First-principles data

Formula & Space group & System & Method & ΔH$_{f}$ [eV/atom] & experimental value \\
\hline
Fe$_{7}$Na$_{3}$O$_{12}$ & No. 12 & - & r²SCAN+U & -1.68 & - \\
Lu$_{4}$O$_{11}$Ta$_{2}$ & No. 8 & - & r2SCAN & -3.59 & - \\
AsFe$_{3}$Ga & No. 187 & - & PBE & -0.02 & - \\
AuNi$_{4}$Yb & No. 216 & - & r2SCAN & -0.25 & - \\
CoTa$_{8}$Te & No. 59 & - & r²SCAN+rVV10 & 0.04 & - \\
Li2Ga2PbSn & P63mc & - & PBE & -0.18 & - \\
Ge$_{2}$Ru$_{2}$Sm & No. 139 & - & PBE & -0.64 & - \\
Mg2NiH4 & C2/c & - & r²SCAN+rVV10 & -0.30 & - \\
BCr$_{2}$PS$_{6}$ & No. 146 & - & PBE & -0.59 & - \\
CoMnN2 & I-42d & - & r2SCAN & -0.25 & - \\
Mn(OH)$_{3}$ (manganese(III) hydroxide) & No. 9 & - & r²SCAN+U+rVV10 & -1.41 & Mn(OH)3 (amorphous): formation enthalpy = -212 kcal/mol (298 K) \\
NaGaH4 & I-42m & - & r2SCAN & -0.16 & - \\
BBeZr & No. 187 & ISPIN = 1 & r2SCAN & -0.60 & - \\
Ge$_{3}$Lu$_{3}$Ru$_{2}$ & No. 63 & - & r2SCAN & -0.82 & - \\
Ag$_{3}$Cs$_{3}$Sb$_{2}$ & No. 166 & - & r²SCAN+rVV10 & -0.42 & - \\
Co2NiGa & I-4m2 & - & PBE & -0.14 & - \\
SrPt2Bi2 & P21/m & - & r²SCAN+rVV10 & -0.62 & - \\
KFeCl$_{4}$ (potassium tetrachloroferrate(III)) & No. 5 & - & r²SCAN+U+rVV10 & -1.46 & - \\
BaOs$_{2}$P$_{2}$ & No. 139 & - & r²SCAN+rVV10 & -0.79 & - \\
LaSn2 & I41/amd & - & PBE & -0.67 & - \\
H$_{4}$La$_{2}$O$_{2}$Pt & No. 69 & - & r2SCAN & -1.78 & - \\
GeLi$_{2}$Mg & No. 194 & - & PBE & -0.33 & - \\
CaInIr & No. 62 & - & r2SCAN & -0.53 & - \\
GaOs$_{4}$SbW$_{2}$ & No. 123 & - & r2SCAN & 0.32 & - \\
CoCs$_{2}$O$_{3}$ & No. 12 & - & r²SCAN+U & -1.38 & - \\
BeCd$_{3}$S$_{4}$ & No. 186 & - & r²SCAN+rVV10 & -0.87 & - \\
Be$_{2}$H$_{7}$Li$_{2}$Na & No. 139 & - & r2SCAN & -0.17 & - \\
ScCrFeB6 & Pmma & - & PBE & -0.58 & - \\
RbCdF$_{3}$ (rubidium cadmium fluoride) & No. 127 & - & r²SCAN+rVV10 & -2.75 & - \\
AcAuSb & No. 194 & - & r2SCAN & -1.08 & - \\
CuK$_{3}$Te$_{2}$ & No. 155 & - & r2SCAN & -0.85 & - \\
Al$_{2}$MgSi$_{2}$ & No. 164 & - & r2SCAN & -0.02 & - \\